1. methylated amorphous SiO2 (a model of SiOCH), with 2.8 Si-CH3 and 1.4 OH per nm², reaction O-H* + Ru(EtCp)(dmpd) → O-Ru(EtCp)* + Hdmpd (Ru(EtCp)(dmpd) = (2,4-dimethylpentadienyl)(ethylcyclopentadienyl)ruthenium) at a full inhibitor layer of acetic acid (bound by AcOH + OH* → C2H3O2* + H2O; 0.7 per nm²), 1.45 nm² cell, gas at 10 Pa: transition-state theory on r²SCAN+rVV10 (remark: not checked against measurements; one patch of a glass that a learned potential made; the slab may have a lower form; the top may be a constrained point on the way into the layer; with estimated vibrations) Arrhenius activation energy of the surface reaction starting from the adsorbed state at 250 °C 1.47 eV, log10 of the prefactor of the reaction from the adsorbed state in s⁻¹ at 250 °C 13.1, log10 of the surface reaction rate constant relative to the adsorbed state, k in s⁻¹, T = 250 °C -1.0, log10 of the back-reaction rate constant in s⁻¹ at 250 °C 8.1, log10 of the reaction probability at 250 °C -16.0
2. amorphous Si3N4 with 4.3×10¹⁴ cm⁻² NH2 and 4.3×10¹⁴ cm⁻² NH, reaction N-H* + HfCl4 → N-HfCl3* + HCl at a full inhibitor layer of hexafluoroacetylacetone (enol) (bound by Hhfac + NH2* → C5HO2F6* + NH3; 1.7 per nm²), supercell area 1.16 nm², p_gas = 10 Pa: transition-state theory on HSE06-D3(BJ)//r²SCAN+rVV10 (remark: not checked against measurements; its edge-sharing tetrahedra may be unusually reactive; one patch of a glass that a learned potential made; the slab has a lower form; with estimated vibrations) Arrhenius activation energy of the surface reaction starting from the adsorbed state at 250 °C 1.75 eV, log10 of the surface reaction rate constant relative to the adsorbed state, k in s⁻¹, T = 250 °C -3.7, log10 of the back-reaction rate constant in s⁻¹ at 250 °C 9.5, log10 of the reaction probability at 250 °C -14.4